Simulation summary

clean w-ZnO(101̄0), top Zn atom (originally bonded to 3 O) carrying 2 tfac (the surface has 2 H on its O atoms; tfac = trifluoroacetylacetonate), surface area of 1.34 nm² per cell / r2SCAN+rVV10 (remark: a state may be metastable; crowded by its periodic images) / q_Bader(Zn) 1.38 e / net Bader charge of all ligands -1.55 e / outward shift of the Zn atom 0.49 angstrom / shortest bond distance from the Zn atom to the surface 1.96 angstrom / remaining surface coordination of the Zn atom, ligands excluded 3